Crystal  Case  Functional  Force on the SiF$_{3}$ group directed back towards the surface at 16.99 fs [eV/Å]  Force on the SiF$_{3}$ group directed back towards the surface at 39.57 fs [eV/Å]  Force on the SiF$_{3}$ group directed back towards the surface at 62.45 fs [eV/Å]  Force on the SiF$_{3}$ group directed back towards the surface at 98.41 fs [eV/Å]
clean Si(100)-p(2×2) buckled-dimer surface after addition of 16.9 F atoms per nm²  recoil ejection of SiF3 from the surface, recoil: 4.183 eV to whole SiF$_{3}$, direction: outward normal, surface attachment: 1 Si-Si bond, depth of group's Si below highest atom: 0.67 Å, cell: 1.18 nm², temperature: 0 K, one trajectory  r2SCAN molecular dynamics  2.16  2.19  1.93  0.66